FeV2Se4 (C2/m, no. 12)
functional: r2SCAN
states at the Fermi level: 0.19 per eV per atom

La5AlSe4 (I4/m, no. 87)
functional: r2SCAN+rVV10
states at the Fermi level: 0.41 per eV per atom

AuTeSe (P2/c, no. 13)
functional: r2SCAN+rVV10
states at the Fermi level: 0.20 per eV per atom

Mg3Ta2Al18 (Fd-3m, no. 227)
functional: r2SCAN
states at the Fermi level: 0.33 per eV per atom

Hf6ZnAl2 (P-62m, no. 189)
functional: r2SCAN
states at the Fermi level: 0.77 per eV per atom

MgNiIr (Imma)
functional: r2SCAN
states at the Fermi level: 0.68 per eV per atom

Pd6Cu2Sn (C2/m, no. 12)
functional: r2SCAN
states at the Fermi level: 0.40 per eV per atom

PdCrIrO6 (P-31c)
functional: r2SCAN
states at the Fermi level: 0.27 per eV per atom

AgZn3 (Pmmn, no. 59)
functional: r2SCAN
states at the Fermi level: 0.21 per eV per atom

ScFe6Ge6 (P6/mmm, no. 191)
functional: r2SCAN
states at the Fermi level: 0.41 per eV per atom

Sc3IrO (Cmcm)
functional: r2SCAN
states at the Fermi level: 0.68 per eV per atom

MnNiAl12 (Amm2, no. 38)
functional: r2SCAN
states at the Fermi level: 0.34 per eV per atom

Y4ZnAl12 (Im-3m)
functional: r2SCAN
states at the Fermi level: 0.38 per eV per atom

Ni4AgZn5 (P4/mmm, no. 123)
functional: r2SCAN
states at the Fermi level: 0.32 per eV per atom

Gd5Pd2O12 (C2/m, no. 12)
functional: r2SCAN
states at the Fermi level: 0.47 per eV per atom

SrAu2In2 (I4/mmm, no. 139)
functional: r2SCAN
states at the Fermi level: 0.48 per eV per atom